Simulation summary

According to MACE-MPA-0 (machine-learned potential), ordered Ga$_{0.5}$Al$_{0.5}$N (space group Pm) has a structural energy difference relative to the P2/m form of -9.02 meV/atom.
At the LDA level, YScO3 (space group Pm-3m) (remark: doubtful: it includes the strain energy of another functional's geometry) shows a structural energy difference relative to the P2/m form of 414.8 meV/atom.
At the PET-OMat-S (machine-learned potential) level, Co$_3$Ni (space group P-6m2) shows a structural energy difference relative to the P2/m form of 2.21 meV/atom.
According to AM05, TiNbN2 (space group I41/amd) (remark: doubtful: it includes the strain energy of another functional's geometry) has a structural energy difference relative to the P2/m form of 9.01 meV/atom.
At the PBE level, BiSb (space group P6$_3$/mmc) (remark: doubtful: it includes the strain energy of another functional's geometry) shows a structural energy difference relative to the P2/m form of 77.72 meV/atom.
According to EAM (force field), Ni$_3$Fe (space group I4/mmm) has a structural energy difference relative to the P2/m form of -8.86 meV/atom.
According to TPSS, NbMo (space group Cmmm) (remark: doubtful: it includes the strain energy of another functional's geometry) has a structural energy difference relative to the P2/m form of -12.93 meV/atom.
According to WC, CsCl-type CoAl (remark: doubtful: it includes the strain energy of another functional's geometry) has a structural energy difference relative to the P2/m form of -185.2 meV/atom.